DFT results

hexagonal La2O3 [P-3m1], Ge on La's site, charge +1, atom: O with 5 La at 2.39 to 2.85 Å, 3.6 Å from the defect | r2SCAN ΔSCF (remark: such values missed their lab check) | ΔE<sub>B</sub>(O 1s) relative to the same site in the perfect lattice: -0.19 eV | O 1s BE shift referenced to the mean over O sites in the pristine host: -0.45 eV | initial-state component of the oxygen 1s XPS chemical shift, referenced to the same crystallographic site in the defect-free host: -0.27 eV | screening contribution to the O 1s binding-energy shift with respect to the corresponding site in the pristine crystal: 0.08 eV
fluorine interstitial defect in amorphous In-Ga-Zn oxide of metal composition In:Ga:Zn = 3:1:2, site occupied as fluoride at defect charge -1, F lying 1.96 Å from one Zn and 2.20 and 2.54 Å from two In cations, electron chemical potential at the CBM, ½F<sub>2</sub> reference state | DD-PBE0 (remark: a learned potential made the glass; not checked against measurements; one site in one model) | formation energy in charge state -1: -3.43 eV
KS<sub>2</sub>Zr [R-3m, No. 166], r2SCAN-relaxed structure | r2SCAN+SOC (remark: the lattice has imaginary phonons at 295 K in one or more functionals) | ρ₀λ product along a (constant mean free path approximation): 13.7 ×10⁻¹⁶ Ω m² | product of bulk resistivity and electron mean free path for current along c, with constant mean free path: 225 ×10⁻¹⁶ Ω m² | ρ<sub>0λ</sub> from the directionally averaged conductivity in the constant-mean-free-path approximation: 20.0 ×10⁻¹⁶ Ω m²
MoO<sub>2</sub>Cl<sub>2</sub> on amorphous HfO<sub>2</sub> with fluorine at 6.7 per nm², coverage 0.84 per nm², reacted: split into MoO2Cl (on Hf and O) and Cl (on Hf), 1 Mo-Cl bond opened | ωB97M-V//r2SCAN+rVV10 (remark: not checked against measurements; one small patch, and a learned potential made the glass; the surface is metastable, as it has a lower form; other products may be lower) | reactive adsorption energy from the gas (negative if exothermic): -1.60 eV
amorphous oxide of In and Zn in the atomic ratio 1:5, Zn atom (bonded to 5 O at 1.93 to 2.34 Å), melt-quench model no. 2, without defects | r2SCAN (remark: such values missed their lab check; a learned potential made the glass) | ⁶⁷Zn C_Q: -20.5 MHz | η (EFG): 0.75
amorphous 2:1:1 indium-gallium-zinc oxide, O vacancy (charge +1; the missing O was bonded to 1 In, 1 Ga and 1 Zn; nearest metals Ga at 1.7 Å, In at 1.9 Å, Zn at 2.0 Å, Ga at 3.2 Å and Zn at 3.5 Å) | HSE06 on r2SCAN geometries (remark: not checked against measurements; a learned potential made the glass; this form is never the stable one in HSE06) | square root of the second central moment of the full EPR spectrum due to In, Ga and H hyperfine interactions: 228.8 mT | standard deviation σ of the entire In, Ga and H hyperfine pattern in ESR after removing the nucleus with the largest contribution: 33.1 mT | spin participation ratio (as a fraction of a cell of about 170 atoms): 0.048
Si<sub>2</sub>Ti [Fddd, No. 70], La solute, element-rich limits at μ<sub>i</sub> = μ<sub>i</sub>(pure element) or where a vacancy formation energy reaches zero, other compounds neglected | RPBE on r2SCAN geometries (remark: the same calculation in r2SCAN missed its lab check; may not be converged with the cell's size; this route is in doubt) | Q (V_Si mechanism, equilibrium, Ti-rich, from the most stable site): 1.79 eV | Si-rich equilibrium activation enthalpy of diffusion via V_Si, with its most stable site as the zero of energy: 3.00 eV
amorphous InGaZnO4, O atom (bonded to 1 In, 1 Ga and 2 Zn; 3.08 Å from the defect) at an O vacancy (charge 0; the missing O was bonded to 2 In, 1 Ga and 1 Zn; nearest metals In at 1.8 Å, Zn at 1.9 Å, Ga at 2.2 Å, In at 2.7 Å and Zn at 3.2 Å) | r2SCAN (remark: not checked against measurements; a learned potential made the glass; with the core hole its sign may differ) | initial-state O 1s core-level shift (CLS) from the mean O binding energy in the defect-free film: 0.06 eV | initial-state oxygen 1s core-electron binding energy minus that of the same atom without the defect: 0.05 eV
reaction W(N(CH3)2)2* → W(CH3NCH2)(N(CH3)2)* + H* on Si-terminated tetragonal WSi2(112) | harmonic transition-state theory on r2SCAN+rVV10//rev-vdW-DF2 (remark: the same calculation in rev-vdW-DF2 missed its lab check on barriers) | decadic logarithm of the forward rate coefficient in s⁻¹ at 200 °C: 4.8 | decadic logarithm of the forward rate coefficient in s⁻¹ at 300 °C: 6.4 | decadic logarithm of the forward rate coefficient in s⁻¹ at 400 °C: 7.4 | log10 of the reverse rate constant in s⁻¹ at 300 °C, per site at unit coverages: 1.9
normal Hf-O bond near the interface of a-HfO<sub>2</sub> on a-In<sub>2</sub>O<sub>3</sub>, 2.0 Å into the amorphous HfO2 from interface 1, total charge 0, reaction: among the atoms of Hf-O + HF, a step that breaks In-O, In-O, In-O, In-O, In-O, Hf-O, Hf-O, Hf-F, Hf-O, Hf-O and Hf-F and forms In-O, In-O, In-O, In-O, Hf-O, Hf-O, Hf-F, Hf-F, Hf-O and Hf-O | RPBE (remark: one path at one site in one model; a more direct path may be much lower; may include a change elsewhere in the stack; not checked against measurements) | E<sub>a</sub> (forward): 1.43 eV | reverse barrier: 1.02 eV
gaseous IrClBr, name: bromochloroiridium | CCSD(T)//ωB97X-D3(BJ) (remark: not checked against measurements) | vertical IP: 9.81 eV | vertical electron affinity EA_v: 3.01 eV | adiabatic electron affinity EA_ad: 3.12 eV | E(neutral) − E(anion) at the anion's equilibrium geometry: 3.23 eV
gaseous tris(trimethylsilyl)antimony (Sb(SiMe3)3), Si atom (bonded to 3 C and Sb; one of 3 alike), isolated molecule | HSE06 ΔSCF on r2SCAN+rVV10 geometries (remark: its lab check passed, but lacked some of these elements) | Si 2p3/2 BE (vs. E<sub>vac</sub>, one-point calibration to experiment): 105.38 eV | Si 2p3/2 CLS relative to Si coordinated to 4 H in an isolated SiH<sub>4</sub> molecule: -1.72 eV
alpha-Al<sub>2</sub>O<sub>3</sub>, pair made of an O vacancy and Ge incorporated on the Al sublattice, charge 0, spin 1/2, about C1 symmetry, nucleus: Ge with 3 O at 1.95 to 2.20 Å, part of the defect and with the most spin | HSE06 | ⁷³Ge quadrupolar coupling constant: 56.4 MHz | quadrupole asymmetry parameter: 0.55 | N↑ − N↓ in the atom's Voronoi cell: 0.260 electrons | s-projected spin magnetization within the atom's PAW sphere: 0.220 electrons | site-projected net spin of p character (PAW sphere): 0.036 electrons | d-projected spin magnetization within the atom's PAW sphere: 0.002 electrons
aqueous cleavage of the Si-Ge bond of Si(OSiH3)3-GeH3 (a cluster model of SiGe under its native oxide) by HF, 3 extra explicit H2O, [etchant] = 1 M, associative pathway | B3LYP-D4/C-PCM (remark: this method missed its lab check; ωB97M-V's barriers for Ge and SiGe are far above those from measured etch rates) | Gibbs energy change at 25 °C on going from the structure at the foot of the ωB97M-V barrier to the one at its top: 99.6 kJ/mol
gaseous Si(NHtBu), name: (tert-butylamido)silicon | CCSD(T)//ωB97X-D3(BJ) (remark: not checked against measurements) | vertical IP: 6.39 eV | IE_ad: 6.28 eV
amorphous 4:1:1 indium-gallium-zinc oxide, O atom (bonded to 2 In and 1 Ga at 1.85 to 2.12 Å), melt-quench model no. 1, without defects | LAK on r2SCAN geometries (remark: such values missed their lab check; a learned potential made the glass) | ¹⁷O quadrupolar coupling constant C_Q: 3.50 MHz
clean (110) surface of molybdenum, reaction Ta(NMe2)5 → TaC8H24N4* + C2H6N* (Ta(NMe2)5 = pentakis(dimethylamido)tantalum), simulation cell cross-section 1.12 nm² | optB88-vdW//r2SCAN+rVV10 (remark: r2SCAN+rVV10 missed its lab check on barriers; the saddle may be that of another motion) | transition-state energy referenced to the reactants at infinite separation: -1.07 eV
H interstitial defect in amorphous Ga<sub>2</sub>O<sub>3</sub>, number of atoms: 180, sample index: 6 | DD-PBE0 (remark: a learned potential made the glass; the activation energy is too high, to judge by measurements) | migration energy for long-range transport measured from the global-minimum site, charge state +1: 1.71 eV
adsorbate-free Si(001)-(2x1), band of the As-H stretch of AsH2 bonded to Si (the lower in wavenumber of 2 such; one mode per cell) at the reacting site after the step AsH3(g) → AsH2* + H* (at neighbouring atoms of two dimers in one row (bare Si and bare Ge)), supercell cross-section 2.4 nm² | PBEsol (remark: the product may have lower forms) | average bond length for the stretching mode: 1.541 angstrom
amorphous SiO<sub>2</sub> network averaging 1/6 OH group per Si atom (model stoichiometry Si<sub>36</sub>O<sub>75</sub>H<sub>6</sub>), one CH4 molecule, lowest-energy solute site in one amorphous cell, centred 3.3 Å from the nearest atom of the solute-free host, minimum solute–host separation r(H–O) = 2.73 Å | r2SCAN+rVV10 (remark: not checked against measurements; the glass is a bond-switching model) | solution energy (relative to the free gas, negative if bound): -0.38 eV | solution-energy zero-point correction ΔE<sub>ZPE</sub>: 0.04 eV
gas-phase dissociative ionization e⁻ + BH2(NEtMe) → BH2⁺ + NEtMe + 2 e⁻ | ωB97M-V//ωB97X-D3(BJ) (remark: not checked against measurements) | thermodynamic threshold (T = 0 K): 13.81 eV
low quartz (O<sub>2</sub>Si), Y incorporated on the Si sublattice, spin magnetic moments of 1 and 0 μB in charge states 0 and -1, respectively | DD-r2SCAN (remark: it has rearranged away from the named sites) | ΔQ (0/-1): 11.74 amu^½ Å | maximum atomic displacement between charge states 0 and -1: 1.02 angstrom
CuAu-ordered Ga<sub>0.5</sub>Al<sub>0.5</sub>As, Fe incorporated on the Ga sublattice, chemically ordered alloy, growth conditions giving the lowest formation energy, Δμ(Fe) = 0 eV, Δμ(Ga) = -0.69 eV with respect to elemental Fe and Ga | r2SCAN with HSE06 band edges (remark: the defect may not keep this charge in a larger cell; not checked against measurements) | E<sub>form</sub> at the VBM (q = +1): 1.09 eV
gaseous Al(iPr-amd)3, iPr-amd: N,N'-diisopropylacetamidinato | PBE0-D3(BJ) | dipole moment μ: 0.19 D | E(HOMO): -5.24 eV | computed HOMO-LUMO energy gap: 5.01 eV | ZPE: 1937.5 kJ/mol | standard molar entropy S°_m(298 K): 936 J/(mol K) | strongest infrared absorption peak, harmonic wavenumber: 1607 1/cm
pristine ruthenium (0001) substrate, surface Ru atom (bonded to H and 9 Ru, and to C of the adsorbate; 0.1 Å above the adsorbate-free surface's top heavy atom; one of 3 alike) beside reacted Mo(C6H6)2 (split into C12H10Mo (on Ru) and 2 × H (on Ru)), at a coverage of 0.99/nm² | PBEsol ΔSCF on r2SCAN+rVV10 geometries (remark: its lab check passed, but had no case like this; other products may be lower) | E<sub>B</sub>(Ru 3d5/2) (E<sub>F</sub> = 0, calibrated to one experimental line): 279.82 eV | E<sub>B</sub>(Ru 3d5/2) − E<sub>B</sub>(substrate Ru 3d5/2): -0.17 eV
B2 RuAl [Pm-3m], W on Al's site | r2SCAN (remark: not checked against measurements) | defect relaxation volume: 3.4 Å³ | slope of the defect formation energy versus biaxial strain in the (001) plane (tensile positive): -50 meV/% | dE_f/dε (uniaxial stress ∥ [100], tensile ε > 0): -17 meV/%
inward diffusion of C at the Al/Sc-terminated Al3Sc(111) surface, 1.1 C atoms/nm², from its most stable site on the surface to that up to 2.15 Å deep | RPBE + harmonic transition-state theory on rescaled rev-vdW-DF2 geometries and vibrations (remark: not checked against measurements) | lg(k/s⁻¹) at 200 °C: 5.0 | lg(k/s⁻¹) at 300 °C: 6.4 | lg(k/s⁻¹) at 400 °C: 7.4
organosilicate glass (SiCOH) with 25% of its bridges as Si-CH<sub>2</sub>-Si (Si<sub>32</sub>C<sub>16</sub>O<sub>48</sub>H<sub>32</sub> model), one He atom, energetically preferred site in one glass model, centered 2.79 Å from the nearest atom of the unperturbed network, closest approach He–H at 2.80 Å, guest at rest | r2SCAN+rVV10 (remark: the glass is a bond-switching model) | Bader atomic charge Q(He): -0.01 e | displacement of the most displaced atom of the amorphous host: 0.02 angstrom | strain energy of the glass network: 0.00 eV
rutile-phase TiO<sub>2</sub> containing 1 Al and 1 Ta in place of Ti atoms per 8 formula units, configuration: lowest energy found, film: (110) pseudomorphic on MoO<sub>2</sub>, space group: Cm, axes: ideal rutile with a ≤ b, single domain, 0 K, fixed strain | PBEsol (remark: the same calculation in r2SCAN+rVV10 missed its lab check; for one orientation of the dopants; the cell is polar, so this may be a frozen ferroelectric's response; undoped rutile TiO2 comes out much too soft) | average total (electronic + ionic) dielectric constant: 75.8 | static dielectric constant perpendicular to the film: 115 | static dielectric constant along a: 77.2 | total (electronic + ionic) dielectric constant along b: 77.2 | static permittivity ε<sub>c</sub>: 73.1
HF adsorbed on Rh(111) precovered with 13.9 F per nm², 1.01 nm² cell | rev-vdW-DF2 (remark: this method missed its lab check on clean surfaces; an adsorbed state may be short-lived) | surface binding energy of the adsorbate, E<sub>b</sub> (negative if bound): 0.15 eV | E<sub>ads</sub> − E<sub>ads</sub>(clean surface), positive if weaker: 0.33 eV
TiN(100) (clean surface), reaction SiMe2(NMe2)2 → SiMe2(NMe2)* + NMe2* (SiMe2(NMe2)2 = bis(dimethylamino)dimethylsilane), simulation cell cross-section 1.16 nm² | RPBE//r2SCAN+rVV10 (remark: not checked against measurements) | reaction energy from the separated reactants to the adsorbed products, with the surface annealed: 0.97 eV
silicon-doped SnO<sub>2</sub> (space group P42/mnm) with 6.25% of the tin substituted (1.7×10²¹ dopant atoms/cm³), neutral dopants arranged periodically, fixed undoped r2SCAN cell, without spin-orbit interaction | TASK on r2SCAN geometries (remark: not checked against measurements) | doping-induced shift of the lowest VBM-derived level: -0.339 eV | spectral weight of the lowest sublevel of the split valence band edge: 9 % | doping-induced shift of the second-lowest sublevel of the split valence band edge: 0.212 eV | spectral weight w of the second-lowest-lying state split from the VB edge: 86 %